{"compound": "2H-aluminium nitride", "system": "substitutional Bi impurity at the Al site, zero net charge", "method": "PBEsol", "radial distance R of the 3 nearest N atoms from Bi [Å]": 2.21, "force constant k of the Bi–N stretch (3 nearest N atoms) [eV/Å²]": 10.4, "separation between bismuth and its 4th closest neighboring nitrogen atom [Å]": 2.44, "Bi–N stretching force constant for the 4th nearest N atom [eV/Å²]": 3.4}
{"compound": "wurtzite gallium nitride", "space_group": "P63mc, no. 186", "system": "Bi_Ga center, neutral", "method": "PBEsol", "radial distance R of the 3 nearest N atoms from Bi [Å]": 2.25, "force constant k of the Bi–N stretch (3 nearest N atoms) [eV/Å²]": 9.3, "separation between bismuth and its 4th closest neighboring nitrogen atom [Å]": 2.33, "Bi–N stretching force constant for the 4th nearest N atom [eV/Å²]": 6.0}